With HSE06-D3(BJ)//r2SCAN+rVV10, we obtain for the reaction Al-O-H* + GaMe3 → Al-O-GaMe2* + CH4 (next cycle's ligand exchange; following O-H* + AlMe3 → O-AlMe2* + CH4 and then O-AlMe2* + H2O → O-AlMe(OH)* + CH4 and then O-AlMe(OH)* + H2O → O-Al(OH)2* + CH4; the grafted Al is bonded to one O and one OH of the surface) on α-cristobalite SiO₂(101) with a single-silanol surface concentration of 4.9 × 10¹⁴ cm⁻² (1.63 nm² surface cell) (remark: the reference surface relaxed to a lower form; the starting fragment isn't quite the equation's) a calculated gap of the thin slab with its surface states (before the step) of 7.18 eV, a highest occupied level of the slab (before the step, relative to vacuum) of -8.50 eV, a lowest unoccupied level of the slab (before the step, relative to vacuum) of -1.32 eV, a calculated gap of the thin slab with its surface states (at the transition state) of 6.13 eV, a calculated gap of the thin slab with its surface states (after the step, with any gaseous product gone) of 6.29 eV and a highest occupied level of the slab (after the step, with any gaseous product gone, relative to vacuum) of -7.36 eV.